Computed values

Ga2Se in P-3
functional: r²SCAN+rVV10
D_calc: 5.29 g/cc
E_hull (compound itself excluded from the hull): 57 meV atom⁻¹
E_coh: 3.32 eV atom⁻¹
N(EF): 0.13 per eV per atom
experiment: Ga2Se (phase not stated): density = 5.02 g/cm³

Sr2YCoO5 in P4/mmm
functional: r²SCAN+U
D_calc: 5.47 g/cc
E_hull (compound itself excluded from the hull): 111 meV atom⁻¹
N(EF): 0.26 per eV per atom

trigonal Be₂GeON₂ in P3m1
functional: DFT-r2SCAN
D_calc: 4.35 g/cc
E_hull (compound itself excluded from the hull): 181 meV atom⁻¹
E_coh: 5.30 eV atom⁻¹

monoclinic Ca₂TiSe₄ in C2/m
functional: DFT-r2SCAN
D_calc: 4.10 g/cc
E_hull (compound itself excluded from the hull): 171 meV atom⁻¹
E_coh: 4.42 eV atom⁻¹

rhombohedral LiSn₂As₂ in R3̄m
functional: rev-vdW-DF2
D_calc: 5.48 g/cc
E_hull (compound itself excluded from the hull): -5 meV atom⁻¹
N(EF): 0.26 per eV per atom

rhombohedral TiVN₂ in R3̄m, ISPIN = 1
functional: DFT-r2SCAN
D_calc: 5.83 g/cc
E_coh: 6.29 eV atom⁻¹
N(EF): 0.539 per eV per atom

monoclinic V₃O₄ in P2/c
functional: DFT-r2SCAN
D_calc: 5.02 g/cc
E_hull (compound itself excluded from the hull): 45 meV atom⁻¹
E_coh: 6.13 eV atom⁻¹

cubic TaOs in Pm3̄m
functional: DFT-r2SCAN
D_calc: 19.35 g/cc
E_coh: 8.29 eV atom⁻¹
N(EF): 1.106 per eV per atom